Calculated properties

* Ni2Sr2Li2N3 (I4/mmm, No. 139): DFT-r2SCAN magnetic moment per atom 0.00 μB/atom
* Y3Si2C2 (Cmmm, No. 65): DFT-PBE magnetic moment per atom 0.00 μB/atom
* ThLi2Se3 (C2/m, No. 12): rev-vdW-DF2 magnetic moment per atom 0.00 μB/atom
* AlAg3TmLi (R3m, No. 160): DFT-r2SCAN (remark: 4f moments left out) magnetic moment per atom 0.00 μB/atom